Simulation summary

Formula	Case	Theory	Remark	Result
unsupported (110) nanosheet comprising 8 cationic layers of orthorhombic Pca21-HfO₂	uncapped clean surfaces, c-axis polar	r2SCAN+rVV10	not checked against measurements; the k-mesh can miss a band edge	electron affinity (from the bulk band edge, mean of both faces) 1.23 eV
unsupported (011) nanosheet comprising 8 cationic layers of orthorhombic Pca21-Hf₀.₅Zr₀.₅O₂	polar axis c, Hf and Zr in alternate planes, at +3% biaxial strain, with 1 × (OH⁻ added on the positive face and H⁺ added on the negative face) per 40 Å² cell	one-shot HSE06 on r2SCAN+rVV10 orbitals and geometries	not checked against measurements; sensitive to the arrangement of H; the k-mesh can miss a band edge	electron affinity (from the bulk band edge, polarization's positive face) 2.49 eV; electron affinity (from the bulk band edge, polarization's negative face) 0.72 eV
free-standing (110) slab of monoclinic (P21/c) ZrO₂ with 3 cation layers	clean surface	r2SCAN+rVV10	not checked against measurements; the k-mesh can miss a band edge	electron affinity (from the bulk band edge, face with the higher vacuum level) 1.91 eV; electron affinity (from the bulk band edge, face with the lower vacuum level) 1.81 eV